First-principles data

- Al₃P₂As (space group Imm2), ε_biax = +1% in the (100) plane: optB88-vdW cell volume per atom 21.9 Å^3/atom
- TaNbWMo (space group P4mm): DFT (PBEsol) (remark: without LO-TO splitting) maximum zone-center phonon frequency (no LO-TO splitting) 261 cm^-1
- SbNO (space group P3₂): r2SCAN meta-GGA calculated energy band gap 1.42 eV
- ordered Cd₀.₆₂₅Hg₀.₃₇₅S (space group P3m1), ε_biax = -3% in the (0001) plane: r2SCAN+D3(BJ)-ATM+SOC calculated Eg^dir 0.587 eV
- Y2AgSn (space group P4/mmm): LDA (VWN) average DOS within approximately ±0.2 eV of the Fermi level 0.984 states/eV per atom, average vF 2.769 10⁵ m/s
- Ga₂AlBP₄ (space group P3m1), ε_biax = +1.5% in the (10-10) plane: r2SCAN meta-GGA (remark: without LO-TO splitting) maximum zone-center phonon frequency (no LO-TO splitting) 675 cm^-1
- SrAl₂Zn₂Ga₂ (space group R-3m): r2SCAN meta-GGA heat of formation -0.21 eV per atom
- Cd₃ZnTe₂S₂ (space group Pmm2): MACE-MPA-0 (machine-learned potential) heat of formation -0.55 eV per atom
- TiMnRhSi (space group F-43m): r2SCAN meta-GGA calculated energy band gap 0.62 eV
- Si₅C (space group P3m1): LAK cell volume per atom 17.0 Å^3/atom
- In₃TaS₄ (space group I-43m): PET-OMat-S (machine-learned potential) (remark: without LO-TO splitting) maximum zone-center phonon frequency (no LO-TO splitting) 411 cm^-1
- BaLaRuO₄ (space group I4mm): HSE06 hybrid DFT (remark: doubtful: the run may have ended in a false, metastable or unconverged electronic or spin state) average DOS within approximately ±0.2 eV of the Fermi level 0.161 states/eV per atom, spin polarization P close to the Fermi level -99.95 %
- Rh2NiZn4 (space group I4/mmm): r2SCAN+rVV10 calculated energy band gap 0.00 eV
- MgCd3SeTe3 (space group P3m1): PBEsol+D3(BJ) electron band mass 0.10 m₀
- BaIn2Te4 (space group Cccm): DFT-LDA (remark: doubtful: it includes the strain energy of another functional's geometry) heat of formation -0.73 eV per atom
- LiNbIrIn (space group F-43m): PET-OMat-S (machine-learned potential) cell volume per atom 16.1 Å^3/atom